{"compound": "Gd3Am2O10", "space_group": "C2/m", "method": "r2SCAN", "DOS at EF with SOC [per eV per atom]": 0.16}
{"compound": "Sc₈GaSn₂", "space_group": "C2/m, #12", "method": "r2SCAN", "DOS at EF with SOC [per eV per atom]": 0.87}